Calculated properties

[r2SCAN meta-GGA] InYAl4N6 (Cm) (remark: doubtful: it includes the strain energy of another functional's geometry): E_form = -1.31 eV/atom